r²SCAN run on defect complex of an oxygen vacancy and an added hydrogen atom near the a-SiO2/a-InGaZnO4 heterointerface (model 2), 0.5 Å into the amorphous SiO2 from interface 2 (remark: one site in one model; the passivant doesn't stay bonded at the defect; its depth differs with its charge; the same calculation in HSE06 missed its lab check) finished: E(+3/+1) − E_V, with E_V of amorphous InGaZnO4 = 1.30 eV
HISS run on O-deficient site (V_O) with added S close to the a-Al2O3/a-InGaZnO4 interface, 0.7 Å into the amorphous InGaZnO4 from interface 2 (remark: one site in one model; includes a wider rearrangement of the stack; an unsure charge correction; the same calculation in HSE06 missed its lab check) finished: E(+4/0) − E_V, with E_V of amorphous InGaZnO4 = 2.51 eV
r²SCAN run on interstitial H near the interface of amorphous HfO2 on amorphous InGaZnO4, 6.8 Å into the amorphous InGaZnO4 from interface 1, bonded to 1 O at charge +1, bonded to 1 O at charge -1 (remark: one site in one model; one charge is only metastable; the glass itself may hold the carrier; the H stays a proton, with its electrons on the stack's own atoms; the same calculation in HSE06 missed its lab check) finished: E(+1/-1) − E_V, with E_V of amorphous InGaZnO4 = 2.42 eV